Simulation summary

| compound | space group | case | theory | remark | result |
|---|---|---|---|---|---|
| zinc blende GeSi | - | H(i) defect, ordered alloy, total magnetic moment 1 μB for q = 0 and 0 μB for q = -1 | HISS | one charge is never the lowest (negative U); from an extrapolated curve; such barriers missed their lab check, and real ones can be far lower | classical electron capture barrier at charge 0 from the configuration coordinate diagram 0.33 eV |
| amorphous indium-zinc oxide (2:1 In:Zn) | - | In atom (bonded to 6 O at 2.11 to 2.55 Å), defect-free quenched configuration #2 | r2SCAN with semicore states | such values missed their lab check, which had only other elements; a learned potential made the glass; the sign means little, as η is near 1 | C_Q(¹¹⁵In) 223 MHz |
| monoclinic zirconium oxide | P21/c, monoclinic | H(i)–F(O) pair, charge +1, spin 1/2, on the O site with 3 Zr at a mean 2.09 Å, about C1 symmetry, nucleus: Zr with 7 O at 2.05 to 2.25 Å, 3.34 Å from the atom with the most spin | DD-PBE0 on HSE06 geometries | hardly checked against measurements for such a metal; this charge is never the stable one; the orbital term is left out, and may be large; the isotropic part lacks core polarization | b(⁹¹Zr) (axial hf coupling, A∥ = a + 2b) 1.00 MHz |
| the reaction MoO2Br2* → MoO2Br* + Br* on Si-terminated tetragonal MoSi2(112) | - | - | optB88-vdW//rev-vdW-DF2 | this method puts whole depositions too far uphill; the surface itself rearranges | energy of reaction with all species adsorbed separately -1.01 eV |
| gaseous PbOCl | - | name: chlorooxolead | CCSD(T)//ωB97X-D3(BJ) | not checked against measurements | vertical ionization energy 10.32 eV; adiabatic ionization energy (AIE) including structural rearrangement of the cation 8.30 eV; vertical electron affinity (VEA) 2.89 eV; adiabatic electron affinity (EA_a) 3.27 eV; VDE of the anion 3.71 eV |
| β-Ga2O3 | C2/m | N on O's site next to Si on Ga's site, charge 0, on the O site with 4 Ga at 1.87 to 2.07 Å and the Ga site with 4 O at 1.84 to 1.87 Å | r2SCAN | such values missed their lab check, which had only other elements | ΔEB(Ga 2p) w.r.t. perfect bulk (initial-state approx., 1 atom, 2.5 Å from defect center) -0.29 eV; initial-state Ga 2p core-level shift (CLS) in binding energy vs. pristine bulk, mean over 2 atoms 2.6 Å from the defect centre -0.29 eV; ΔEB(Ga 2p) w.r.t. perfect bulk (initial-state approx., 1 atom, 3.1 Å from defect center) 0.23 eV |
| 4H-SiC(11-20) with H on all other sites | - | reaction SiH4(g) → SiH3* + H* (dissociative adsorption; SiH3 goes to the C atom and H to the Si atom) at two bonded surface atoms (bare Si and bare C), A = 1.07 nm² per surface cell | RPBE//r2SCAN+rVV10 | not checked against measurements | energy of adsorption before reaction, with negative values for bound states 0.16 eV; E(product) − E(separated reactants) -1.81 eV |
| an isolated pair of neutral Be and In atoms | - | lowest electronic state found, classical scattering by the repulsive part of the potential, by centre-of-mass energy | scalar-relativistic PBE0 | not checked against measurements | diffusion cross section at 100 eV 2.42 Å²; diffusion cross section at 300 eV 1.33 Å²; diffusion cross section at 1000 eV 0.579 Å²; diffusion cross section at 3000 eV 0.241 Å² |
| gas-phase reaction GaCl2(NSi2H6) → GaCl2 + NSi2H6 | - | NSi2H6: disilylamido | PBE0-D3(BJ) | not checked against measurements | ΔH_diss(298 K) of the bond 366.8 kJ mol⁻¹; ΔrS(298 K, 1 bar) 192 J/(mol K) |
| amorphous Al2O3 with 7.2 OH/nm² | - | bis(ethylbenzene)molybdenum adsorbed on a full inhibitor layer of acetic acid (bound by AcOH + OH* → C2H3O2* + H2O; 5.4 per nm²), less one molecule per cell,, cell footprint 1.11 nm², gas pressure set to 10 Pa | transition-state theory on HSE06-D3(BJ)//r2SCAN+rVV10 | not checked against measurements; one patch of a glass that a learned potential made; the reference layer relaxed to a lower form; the slab has a lower form; with estimated vibrations | log10 of the equilibrium fractional coverage by the intact molecule at 250 °C, ignoring reactions -8.5 |
| aqueous complexation of [Cu(H2O)4]⁺ by C5H7NO4²⁻ yielding [Cu(C5H7NO4)(H2O)]⁻ + 3 H2O | - | ligand, in any protonation state: L-glutamate | LC-ωPBE-D3(BJ)/SMD//B3LYP-D4 with no outer waters | the same calculation in ωB97M-V/SMD missed its lab check; the method's mean absolute error on like measurements is 8.8 log units | log K for binding at 25 °C 15.7 |
| a-InGaZnO4 obtained at a quenching rate of 270 K ps⁻¹ | - | Ga atom (bonded to 4 O; 3.92 Å from the defect) at an O vacancy holding one H (charge -1; as H on metal; the missing O was bonded to 1 In, 1 Ga and 2 Zn; nearest metals Zn at 1.8 Å, In at 2.0 Å, Ga at 2.2 Å, Zn at 2.3 Å and In at 3.4 Å) | HSE06 on r2SCAN geometries | such values missed their lab check; a learned potential made the glass; it may ionize in a larger cell; metals trap two of the electrons, and in HSE06 such forms are almost never as stable as charge +1; includes a lasting rearrangement of the glass; the sign means little, as η is near 1 | C_Q(⁷¹Ga) -15.0 MHz |
| dissociation of an isolated FeCl(CO) molecule into Fe(CO) and Cl⁻ upon capture of a free electron | - | - | B2GP-PLYP-D3(BJ)//ωB97X-D3(BJ) | not checked against measurements; spin-contaminated; a ground state's spin is unsure | minimum energy thermochemically required for the reaction at 0 K 0.89 eV |
| wurtzite GaN doped with Sc (16.7% of all cation sites), with the dopants restricted to alternating c-planes | - | σ = 0, Ga40Sc8N48 cell, uniform +P → layered hexagonal → −P switching | r2SCAN+rVV10 | - | V‡ per cation site 22.72 Å³; c/a ratio at the transition state 1.355; theoretical band gap (at the transition state) 1.65 eV |
| clean (-111) facet of m-HfO2 | - | ligand transfer O* + NbF5 → O-NbF4* + F*, which hands F to a top Hf atom (originally bonded to 6 O), surface area of 1.31 nm² per cell | transition-state theory on rev-vdW-DF2//r2SCAN+rVV10 | not checked against measurements; a higher saddle may lie on the way | log10 k (k in s⁻¹) at 150 °C, starting from the adsorbed state 7.1; log10 k (k in s⁻¹) at 250 °C, starting from the adsorbed state 8.1; log10 k (k in s⁻¹) at 350 °C, starting from the adsorbed state 8.8 |
| gaseous GaMe2(nPr)⁻ | - | doublet, anion of: dimethyl(propyl)gallium | ωB97X-D3(BJ) | the ion is at best metastable | q_Hirshfeld(Ga) 0.05 e; net Hirshfeld charge of each methyl (CH3) ligand -0.34 e; Hirshfeld charge on the propyl ligand -0.37 e; Hirshfeld atomic spin population of gallium 0.72; Hirshfeld spin population on each methyl ligand 0.09; Hirshfeld spin population on the propyl ligand 0.11 |
| electron ionization of gaseous Co(CO)(NO)(OH2) with neutral loss of Co(CO)(OH2) to leave NO⁺ and 2 free electrons | - | - | CCSD(T)//ωB97X-D3(BJ) | not checked against measurements; some of this molecule's thresholds have a large triples correction; spin-contaminated | minimum energy thermochemically required for the reaction at 0 K 10.90 eV |
| formation of the ReO2⁺/Br⁻ ion pair in electron collisions with free ReO2Br molecules | - | - | CCSD(T)//ωB97X-D3(BJ) | not checked against measurements; some of this molecule's thresholds have a large triples correction; a ground state's spin is unsure | minimum energy thermochemically required for the reaction at 0 K 10.07 eV |
| single Al atom on free-standing monolayer 1H-MoSe2 with one Se of the top layer substituted by O | - | deposited from above, final relaxed position | r2SCAN+rVV10 | - | Bader effective charge of Al, positive for electron loss 1.03 e; m_Hirshfeld(Al) 0.01 μB; N↑ − N↓ 1 μB; shortest Al-O distance 1.83 Å |
| bare (110) face of molybdenum | - | reaction MoO2(acac)2 → C10H13MoO6* + H* (by C-H scission; MoO2(acac)2 = bis(acetylacetonato)dioxomolybdenum) at a full inhibitor layer of butanethiol (bound by BuSH → C4H9S* + ½ H2; 5.9 per nm²), less one molecule per cell,, A = 1.54 nm² per cell | optB88-vdW//r2SCAN+rVV10 | not checked against measurements; a product has no bond to the surface, and might desorb | final-state energy with products adsorbed, relative to reactants at infinite separation -0.17 eV |
| indium(III) phosphide | - | C(P) defect, q = -1, n_def = 1 × 10²⁰ cm⁻³, no scattering by free carriers | PBEsol (partly with r2SCAN force constants) + T-matrix and Boltzmann transport | the same calculation in r2SCAN missed its lab check on dopants that give free carriers | κL (300 K, defect mass perturbation only) 48.3 W/m-K |
| L10 AuCu | P4/mmm, tetragonal | r2SCAN lattice parameters and atomic positions | r2SCAN + SOC | the lattice has imaginary phonons at 295 K in one or more functionals | resistivity–mean free path product for transport along a, constant-λ approximation 7.99 ×10⁻¹⁶ Ω m²; ρ₀λ product along c (constant mean free path approximation) 8.87 ×10⁻¹⁶ Ω m²; ρ·λ (constant-MFP model, with ρ taken as 3/Tr σ) 8.26 ×10⁻¹⁶ Ω m² |
| Si-C bond-breaking step in wet etching of low-k SiCOH (modeled by the SiF3-CH3 cluster) by aqueous NH2O⁻ | - | with 3 extra explicit water molecules and 1 M etchant, via an associative route | PBE0-D3(BJ)/SMD//B3LYP-D4 | this method missed its lab check; the change with temperature is unreliable | base-10 logarithm of the per-bond Eyring rate in s⁻¹ at 80 °C and an etchant concentration of 1 mol L⁻¹ -6.9 |
| R3m phase of InGaZnO4 with tin impurities occupying 4% of the indium lattice sites (4.9×10²⁰ per cm³) | - | Ga and Zn on separate crystal planes, periodically arranged neutral dopants, cell fixed to the undoped r2SCAN one, spin-orbit interaction omitted | TASK on r2SCAN geometries | not checked against measurements | ΔE_VBM (doped minus undoped, host cores aligned) -0.003 eV; retained spectral weight at the valence band maximum (VBM) 100 %; Sn character of the VBM 0.0 %; conduction-band shift ΔEc relative to the undoped crystal, aligned at the host cores -0.079 eV; Bloch spectral weight of the CB edge 99 %; Sn character of the CBM 2.0 % |
| neutral He atom interacting with a neutral Cd atom in vacuum | - | lowest electronic state found, head-on collision, vs. center-of-mass energy | scalar-relativistic MP2 | not checked against measurements | distance of closest approach at 1 eV 1.955 Å; distance of closest approach at 3 eV 1.560 Å; distance of closest approach at 10 eV 1.199 Å; distance of closest approach at 30 eV 0.923 Å; distance of closest approach at 100 eV 0.649 Å; distance of closest approach at 300 eV 0.4484 Å |
| reaction Al(Me-amd)(CH3)* → Al(Me-amd)* + CH3* on Co(0001) | - | Me-amd: N,N'-dimethylacetamidinate | harmonic transition-state theory on RPBE//rev-vdW-DF2 | - | log10 kf(200 °C) in s⁻¹ -13.7; log10 kf(300 °C) in s⁻¹ -9.6; log10 kf(400 °C) in s⁻¹ -6.7; lg(k_rev/s⁻¹) at 300 °C, site-normalised, unit coverages -15.0 |
| cleavage of the TiH2–F bond in gas-phase TiH2F | - | - | B2GP-PLYP-D3(BJ)//ωB97X-D3(BJ) | not checked against measurements | D_0 6.31 eV |
| ruthenium monoaluminide | Pm-3m, cubic | [1-10]-oriented step edge on the (110) face, stepped (4 4 -1) surface, terraces 11.9 Å across, non-reconstructed one-layer step, edge termination of lowest PBEsol formation energy with chemical potentials halfway between their limits, most undercoordinated atom Al (7 neighbors), Al-enriched by 0.5 atoms per repeat length compared with bulk and terraces, mean for Ru with 10 neighbors inside a 3.09 Å radius | PBEsol | - | outward relaxation perpendicular to the vicinal surface relative to the bulk-terminated position -0.04 Å; mean bond-length relaxation (d − d_bulk)/d_bulk -0.6 %; centre of gravity of the occupied d states referenced to the Fermi energy -1.85 eV |
| [In(C4H4O6)(OH)(H2O)2]⁰(aq) | - | distorted octahedral, singlet, ligand bound by 1 alcohol OH and 2 carboxyl O, protonated at alcohol O and coordinated alcohol O; ligand, in any protonation state: L-tartrate | B3LYP-D4/C-PCM with no outer waters | - | In–O_carboxyl bond distance 2.184 Å; bond length from In to the ligand's alcohol OH 2.292 Å; bond distance between indium and the hydroxyl oxygen 2.046 Å; shortest In–Ow bond distance 2.253 Å; longest In–OH2 bond length 2.258 Å |
| an isolated pair of neutral Cr and Mo atoms | - | lowest electronic state found, relative to the separate atoms | scalar-relativistic r2SCAN | not checked against measurements | V(r = 0.25 Å) 10321.4 eV; V(r = 0.3 Å) 6820.8 eV; V(r = 0.35 Å) 4544.7 eV; V(r = 0.4 Å) 3161.8 eV; V(r = 0.45 Å) 2270.5 eV; V(r = 0.5 Å) 1663.1 eV |
| indium(III) antimonide | - | F(i) defect | DD-RSH-CAM | a lower state may be missing; a charge may not be stable; a further charge may be stable; this method missed its lab check | maximum stable charge state 1 e; lowest value of q among the stable charge states -1 e |
| the gas-phase dissociative ionization e⁻ + PbCl3 → PbCl2⁺ + Cl + 2 e⁻ | - | - | ωB97M-V//ωB97X-D3(BJ) | not checked against measurements | minimum energy thermochemically required for the reaction at 0 K 11.06 eV |